First-principles data

With PET-MAD-S 1.6 (machine-learned potential), we obtain for ordered Zr0.5Ti0.5N (P4/mmm) a VRH shear modulus G of 142.9 GPa, a modulus of elasticity (Hill average) of 357.8 GPa, a single-crystal elastic constant C11 of 419.9 GPa, a single-crystal elastic constant C12 of 203.8 GPa, a single-crystal elastic constant C13 of 97.87 GPa and a single-crystal elastic constant C33 of 525.6 GPa.